1. PdSeO3, neutral Pd-on-Se antisite in a sheet, 40-atom cell, from the pure elements: MACE-MPA-0 (machine-learned potential) (remark: doubtful: it relaxed to a cell whose proportions differ from the given one's by over 8%) formation energy 3.62 eV
2. Ag3AsS4 (silver thioarsenate) (I-42m, #121), (100) face, 8.4 Å thick film: optPBE-vdW conduction band minimum below the vacuum level 4.87 eV
3. PtSi (platinum silicide), (100) surface slab, thickness ≈ 8 Å, Al substituted for the outermost Si: DFT-PBEsol E_vac − E_F 4.37 eV
4. 2H-niobium diselenide, Pt at the Nb position (Pt(Nb)), sublattice concentration 1/8: GFN1-xTB (tight binding) (remark: doubtful: the average over energy may be far from the value at the Fermi level itself, and can even change the other way) density of states within about 0.4 eV of the Fermi energy 0.824 states/eV per atom
5. ordered In0.875Ga0.125Se (P3m1, #156), neutral In-on-Se antisite defect (In(Se)) (site 7 of 8), calculated in a cell of 48 atoms: HSE06+D3(BJ) (remark: doubtful: the moment doesn't fit the electron count, so bands are partly filled on this k-mesh) calculated gap between the highest occupied and lowest unoccupied levels 0.000 eV, net magnetic moment of the simulation cell (spin only) 0.500 μ_B, largest local spin magnetic moment μ_spin 0.040 μ_B
6. L12 TiIr3 (Pm-3m), Mo substituting for Ti, 1 in 8: r2SCAN+SOC ΔE_sub 1.37 eV
7. P2S3 (Pmn21): PBEsol+D3(BJ) calculated maximum gap around the Fermi energy 2.262 eV, calculated gap between the highest occupied and lowest unoccupied levels 2.262 eV
8. L12 trinickel aluminide, Pb at the Ni position (Pb(Ni)), 16.7% Pb doping: AM05 density of states within about 0.4 eV of the Fermi energy 0.588 states/eV per atom, net magnetic moment of the simulation cell (spin only) 0.000 μ_B, largest local spin magnetic moment μ_spin 0.000 μ_B
9. Cd3Hg3S4Te2 (P3m1, #156): DFT-HSE06 calculated gap between the highest occupied and lowest unoccupied levels 0.128 eV
10. HfTa5Mn6 (Cmmm), (010) surface, 19.4 Å film: optPBE-vdW calculated band gap 0.00 eV
11. Zr3RuO, (110) film, about 9 Å thick (on the ordered crystal's own axes): DFT-r2SCAN density of states within about 0.2 eV of the Fermi energy 0.770 states/eV per atom
12. SrAg5In (I-4m2, #119): r2SCAN+D4 cell volume per atom 20.7 Å³/atom
13. La2Cu2SO3 (R-3m, #166): GW (G0W0@r2SCAN) median optical excitation energy 6.668 eV
14. Zr5Mo (P-1): PET-OMat-S (machine-learned potential) cell volume per atom 21.8 Å³/atom
15. TiVRuSn (F-43m, #216), Mn at the Ru position (Mn(Ru)), sublattice concentration 1/8: DFT-PBEsol lattice parameter along the a axis 6.275 Å, average of the 8 shortest interatomic distances from the doping site 2.688 Å, relative change in mean atomic volume -0.591 %
16. ZnInGa (P4/nmm, #129): DFT-r2SCAN density of states within about 0.4 eV of the Fermi energy 0.377 states/eV per atom